Within r²SCAN+rVV10, rearranged bare monoclinic HfO<sub>2</sub>(001) after adsorption of 8.5 HBr/nm² (A = 1.05 nm² per surface cell) (remark: a rebuilt layer, which a real surface needn't reach; from a provisional projection) is found to have an avg. ICOHP (O–Hf back bonds, intact), before modification, surface O binding 1 added H of -5.67 eV and a mean ICOHP of the intact O–Hf back bonds after modification, for surface O bonded to 1 added H of -4.29 eV.
Within GGA-PBEsol, the band of the skeletal bend at C bonded to two C and O (mixed with the rock of CH3 bonded to C; the 3rd highest in wavenumber of 4 such; 2 modes per cell) at the reacting site after the step Si-H* + Ir(acac)3 → Si-Ir(acac)2* + Hacac on H-passivated Si(100)-2×1 surface made up of H–Si–Si–H dimers (A<sub>cell</sub> = 1.2 nm²) (remark: not checked against measurements; the product may have lower forms) is found to have a surface-normal component of the infrared intensity per cell of 0.4 km/mol.
Within r²SCAN+rVV10, the reaction O-Ni(C5H5)* + H2O → O-Ni(OH)* + CpH (co-reactant's ligand exchange; following O-H* + NiCp2 → O-Ni(C5H5)* + CpH; the grafted Ni is bonded to one O of the surface) on α-cristobalite SiO<sub>2</sub>(101) with 4.9 Q3 silanols (single Si-OH) per nm² (lateral cell area of 1.63 nm²) is found to have a TS distance between the H and C atoms that become bonded of 1.33 Å, a TS distance between the Ni and O atoms that become bonded of 1.96 Å, a TS bond length of the O–H bond that is cleaved of 1.33 Å, a TS bond length r(Ni–C), shortest of 5 bonds broken in the reaction of 2.13 Å, a TS bond length r(Ni–C), longest of 5 bonds broken in the reaction of 2.95 Å and a lower bound on the imaginary vibrational wavenumber of the transition state of 960 cm-1.
Within PBEsol ΔSCF on r²SCAN+rVV10 geometries, a C atom (bonded to 2 H, N and C; C-N 1.49 Å, C-C 1.52 Å; one of 2 alike) of intact adsorbed SiH2(NEt2)2 on Ru(0001), with a quarter layer of O in hcp hollows (2×2) (coverage 0.57 per nm²) (remark: not checked against measurements; partly dissociated, with a bond stretched by over 18%; at best metastable, as a reacted form is lower; a bond of the surface opens) is found to have a core-level C 1s binding-energy shift (relative to C bonded to 2 H, N and C in gaseous SiH2(NEt2)2, after adding the adsorbate-free surface's work function) of -0.09 eV.